Calculated properties

[HSE06 ΔSCF on r2SCAN+rVV10 geometries] Si(100)-(2×1) slab with one OH at the same end of every dimer in a row and one H at the opposite end, surface Si atom (bonded to H and 2 Si, and to C of the adsorbate; 1.4 Å below the adsorbate-free surface's top heavy atom) beside reacted hexafluoroacetylacetone (enol) (inserted into a surface Si-Si bond), coverage 0.85 per nm² (remark: its lab check passed, but had no case like this; other products may be lower): core-level Si 2p3/2 binding energy (from the vacuum level of the adsorbate-free surface, calibrated to one measured line) = 104.39 eV, core-level Si 2p3/2 binding-energy shift (relative to the substrate's own line) = 0.71 eV
[PBEsol ΔSCF on r2SCAN+rVV10 geometries] CH3-functionalized a-SiO2 with 4.1 Si-CH3 sites per nm², surface Si atom (bonded to 4 O; 2.2 Å below the adsorbate-free surface's top heavy atom) beside reacted hexafluorobutadiene (split into C5H3F5 (with CH3 from the slab, with no bond to the surface) and F (on Si)), coverage 0.69 per nm² (remark: its lab check passed, but had no case like this; one small patch, and a learned potential made the glass; other products may be lower): core-level Si 2p3/2 binding energy (from the vacuum level of the adsorbate-free surface, calibrated to one measured line) = 107.95 eV, core-level Si 2p3/2 binding-energy shift (relative to the substrate's own line) = 0.12 eV